Simulation summary

PET-OMat-S+D3(BJ) (machine-learned potential) predicts that tetragonal Al₂GaInN₄ (space group P4/mmm) has an E_form of -0.55 eV/atom.
MACE-MPA-0 (machine-learned potential) predicts that tetragonal GeSe₈Si₂Zr (space group I-4) has an E_form of -0.36 eV/atom.
SevenNet-l3i5 (machine-learned potential) predicts that WMoSTe3 (space group P-3m1) (remark: doubtful: it includes the strain energy of another functional's geometry) has an E_form of -0.27 eV/atom.
r2SCAN gives orthorhombic CdMg₂Se₆W (space group Imm2) an E_form of -0.56 eV/atom.
PET-OMat-S (machine-learned potential) gives tetragonal AsCdPZn₂ (space group P4mm) an E_form of -0.01 eV/atom.
WC predicts that monoclinic Al₂GaN₂P (space group P2₁) (remark: doubtful: it includes the strain energy of another functional's geometry) has an E_form of -0.93 eV/atom.
PBEsol predicts that D019 Mg₃Sn has an E_form of -0.14 eV/atom.
PBEsol predicts that trigonal N₂TiV (space group P-3m1) has an E_form of -1.38 eV/atom.
PBE gives hexagonal AlBaPt (space group P-6m2) an E_form of -0.78 eV/atom.
PBE gives hexagonal FeGa₃Ho₈ (space group P6₃mc) an E_form of -0.36 eV/atom.
MACE-MPA-0 (machine-learned potential) predicts that rhombohedral C₂CuInO₆ (space group R-3) has an E_form of -1.37 eV/atom.
PET-OMat-S (machine-learned potential) predicts that tetragonal CoGa₂Mn (space group P4/mmm) has an E_form of -0.20 eV/atom.
PBEsol predicts that TaSi5Ge6 (space group P-4m2) has an E_form of 0.27 eV/atom.
MACE-MPA-0 (machine-learned potential) predicts that tetragonal CHfN₂Zr₂ (space group I4/mmm) has an E_form of -1.55 eV/atom.
PBEsol predicts that hexagonal AlZn (space group P-6m2) has an E_form of 0.06 eV/atom.
MACE-MPA-0 (machine-learned potential) predicts that rock-salt ZrS (space group Fm-3m) has an E_form of -1.35 eV/atom.